W₃Ta₂N₅ in #187 | PBE | lattice parameter a 2.908 Å | length of lattice vector c 14.48 Å
NiCoTi₂Si₈ in #65 | LDA | DOS within ~0.4 eV of EF 0.385 states/eV per atom
HgLiNa in #187, In_Li, 1/12 substitution | PBEsol | DOS within ~0.4 eV of EF 0.450 states/eV per atom
RuC₂(100) surface in #59, 3.8 Å thin film | r2SCAN | surface energy γ 3.3 J/m2
Ga3P2As in P3m1, (11-20) surface, 3.9 Å film | PBEsol | ⟨dNN⟩ 2.309 Å | film thickness measured between the outermost atomic centers 2.619 Å | shortest interatomic distance d_min 2.283 Å
Hf3TiS5Se3 in P3m1, Bi substituting for Ti, 1 in 4 | PBE+D3(BJ) (remark: doubtful) | total spin magnetic moment of the cell 0.464 μ_B | largest on-site spin moment 0.046 μ_B
HfSiO4 in Cmmm, (010) surface, 6.5 Å film | r2SCAN | electron affinity χ 4.9 eV
RhLi₄H₄(001) surface in #87, 6.1 Å thin film | PBEsol | DOS within ~0.2 eV of EF 0.181 states/eV per atom
ordered CsCl₀.₅Br₀.₅(101̄0) surface in #166, 5.9 Å thin film | PBE | electron affinity χ 1.4 eV
Ba3ZrHf2O9 in P4/mmm | HSE06 | calculated maximum gap around the Fermi energy 4.970 eV | calculated energy gap between occupied and unoccupied states 4.970 eV
GaAlN2 in R3m, (11-20) surface, 6.3 Å film | WC | ionization potential (IP) 5.8 eV
GaScMgO₄ in #160 | PBE (remark: without LO-TO splitting) | ω_max(Γ) 643 1/cm
sphalerite-type CdTe(110) surface, 9.3 Å thin film | PBEsol | ⟨dNN⟩ 2.758 Å | film thickness measured between the outermost atomic centers 7.357 Å | shortest interatomic distance d_min 2.752 Å
TiGe₂, (001) slab, slab thickness of about 11 Å | PBEsol | lattice parameter a 4.994 Å | b lattice parameter 8.525 Å | ⟨dNN⟩ 2.613 Å | thickness between the outermost atoms 8.979 Å
SrSi₂(001) surface in #213, 4.9 Å thin film | r2SCAN+D3(BJ) | WF 3.3 eV
W3Ag in Pm-3m | BLYP (remark: doubtful: it includes the strain energy of another functional's geometry) | enthalpy of formation 0.6 eV per atom
BaSrO2 in P4/mmm | PBE0@PBE | calculated Eg 4.4 eV
Cd₅S₃SeTe(112̄0) surface in #160, 4.2 Å thin film | r2SCAN (remark: doubtful: it includes the strain energy of another functional's geometry) | surface energy γ 0.3 J/m2
NbTi₂Hf₂C₅ in #44 | r2SCAN+rVV10 | DOS within ~0.4 eV of EF 0.197 states/eV per atom
GeSiO4 in P21/c, (001) surface, 4.7 Å film | RPBE | electron affinity χ 5.6 eV
PbMgS₂(010) surface in #59, 14.2 Å thin film | PBEsol | ionization potential (IP) 4.6 eV
NiCo₂V in #166 | PBEsol | mean atomic volume 11 Å^3/atom
ordered GeTe₀.₇₅Se₀.₂₅, Sb_Te (site 2 of 2) in a sheet, Sb doping level: 8.33% | PW91 (remark: doubtful) | total spin magnetic moment of the cell 0.246 μ_B | largest on-site spin moment 0.060 μ_B
ordered AlP₀.₅Sb₀.₅ in #115, Si_Al, 1/16 substitution | LDA (remark: doubtful: it includes the strain energy of another functional's geometry) | substitution energy 1.5 eV
ordered InP₀.₈As₀.₂(100) surface in #119, 4.2 Å thin film | revPBE+D3(BJ) | ionization potential (IP) 5.2 eV
MgZrTiO5 in Amm2, N substituting for O (next to 2 Mg and 2 Ti), 10% N | LAK | total spin magnetic moment of the cell 1 μ_B | largest on-site spin moment 0.573 μ_B
Si₃C in #115, neutral C_Si (next to 2 C), in-plane strain: +1.2% biaxial, plane: (001), cell size: 32 atoms, μ_C at the C-rich limit | MACE-MPA-0 (machine-learned potential) | defect formation energy 2.5 eV
TaNb5P6 in Imm2, (010) surface, 15.1 Å film | PBE | ⟨dNN⟩ 2.499 Å | film thickness measured between the outermost atomic centers 13.40 Å | shortest interatomic distance d_min 2.397 Å
Ga₃Ti in #221 | r2SCAN+SOC (remark: doubtful: it includes the strain energy of another functional's geometry) | enthalpy of formation -0.3 eV per atom
Ba₂OI₂ in #72, Se_I, Se doping level: 25% | PBE+D3 | total spin magnetic moment of the cell 1 μ_B | largest on-site spin moment 0.780 μ_B
ordered Zn₀.₂₅Hg₀.₇₅S in #215 | PBEsol | alloy formation enthalpy from the F4̄3m parent compounds ZnS and HgS 12.94 meV per atom
FeNaAs in #129, neutral Na_As, 24 atoms per supercell | PBEsol (remark: doubtful) | average outward breathing displacement of the defect's nearest neighbours -0.093 Å | largest atomic shift in the host crystal 0.287 Å